Formula  Symmetry  Case  Method  Remark  ΔE_sub [eV]
Cu1 In1 Pd4  C2/m  Pt_Pd center (next to 2 Cu, 3 In and 7 Pd), 1 in 24  hybrid DFT (HSE06)  -  0.19
CoNiZn2  Fm-3m  Fe substituting for Ni, 1 in 8  DFT (PBEsol)  -  0.84
Hf2 Se3  Cc  P_Se center (site 3 of 6), 1 in 24  DFT (PBEsol)  -  0.42
LaPdGa5  P4/mmm  Sr substituting for La, 1 in 4  DFT (r2SCAN)  -  1.12
L12 TiPd3  Pm-3m  Li substituting for Pd, 1 in 24  hybrid DFT (HSE06)  -  1.28
Hf2Ni12P7  P-6  W substituting for Hf (18-fold site), 1 in 4  PET-MAD-S 1.6 (machine-learned potential)  -  3.37
Pd13Cu3  Amm2  Li substituting for Pd (site 3 of 7), 1 in 26  PET-OMat-S (machine-learned potential)  -  -0.98
ordered Ba0.5Sr0.5Pt4B  P6/mmm  Ga_B center, 1 in 6  DFT (PBEsol)  -  0.66
Ni1 S1 Se1  P213  Pd_Ni center, 1 in 8  DFT (r2SCAN)  -  0.14
ordered Rb0.5K1.5AuP  Pm  Ba_K center (site 2 of 3), 1 in 12  hybrid DFT (HSE06)  doubtful: it includes the strain energy of another functional's geometry  0.15
LaY2Ir7Cu2  C2/m  Sc substituting for Y, 1 in 6  hybrid DFT (HSE06)  -  0.16
zircon-type lutetium orthovanadate  I41/amd  Ir_V center, 1 in 6  DFT (r2SCAN)  -  9.06
ordered CuIn0.5Al0.5SSe  P1  Ti_In center, 1 in 4  PET-OMat-S+D3(BJ) (machine-learned potential)  -  -0.73
CsCl-type PdAl  -  Co_Al center, 1 in 16  hybrid DFT (HSE06)  doubtful  0.83
rock-salt ScS  Fm-3m  K substituting for Sc, 1 in 16  DFT (PBEsol)  doubtful  1.86
Ag2 Be1 Ge1 S4  I-4  Bi_Ge center, 1 in 4  r²SCAN+D3(BJ)  doubtful: it includes the strain energy of another functional's geometry  1.70
CaCoSi  P4/nmm  Rh substituting for Co, 1 in 8  DFT (r2SCAN)  -  -1.07
Cu1 Ga2 Pt1 Y1  P4/nmm  Au_Pt center, 1 in 6  DFT (PBEsol)  doubtful: it relaxed to a cell whose proportions differ from the given one's by over 8%  0.72
Mg3Cd3S2Te4  P1  Bi substituting for Te (site 3 of 4), 1 in 12  r²SCAN+rVV10  doubtful: it includes the strain energy of another functional's geometry  2.33
Ga1 In5 Se6  P3m1  Si_In center (site 2 of 5), 1 in 20  r²SCAN+D3(BJ)  -  2.03
As2 Bi1 Sc4  P21/m  Sn_Bi center, 1 in 4  DFT (r2SCAN)  -  0.24
Ba3 O9 W2  R-3m  Ca_Ba center (site 1 of 2), 1 in 12  DFT (LDA)  doubtful: it includes the strain energy of another functional's geometry  0.60
Ca8 Sb6 Sr1  R-3  Se_Sb center, 1 in 12  AM05  doubtful: it includes the strain energy of another functional's geometry  -0.68
Ta2NbW3C6  Cm  Mo substituting for W (site 2 of 3), 1 in 6  MS-PBEl  doubtful: it includes the strain energy of another functional's geometry  -0.06
Hf1 N6 Ti1 Zr4  P3m1  Mo_Zr center (site 1 of 4), 1 in 16  hybrid DFT (HSE06)  -  3.17
Ag1 C1 N1 O1  P21/m  In_Ag center, 1 in 8  hybrid DFT (HSE06)  doubtful: it includes the strain energy of another functional's geometry  -0.17
Al1 C1 La1 Y2  P2/m  Ba_La center, 1 in 6  WC  doubtful: it includes the strain energy of another functional's geometry  1.43
Hg2 Te3 Zn1  I-4m2  Sb_Te center (next to 4 Hg), 1 in 15  N12  -  1.07
ordered Ga0.5Al0.5Te0.375Se0.625  P3m1  Sb_Se center (site 2 of 5), 1 in 20  rVV10  -  1.97
B11 TiAg  -  Bi_Ti center, 1 in 16  mBEEF  doubtful: it includes the strain energy of another functional's geometry  0.67
Sr3Ga3Ge2TaO14  P321  Sn substituting for Ga, 1 in 6  MACE-MPA-0+D3(BJ) (machine-learned potential)  -  1.15
Al1 Fe4 Si3  P4/mmm  Sn_Al center, 1 in 4  MS-B86bl  doubtful: it includes the strain energy of another functional's geometry  2.66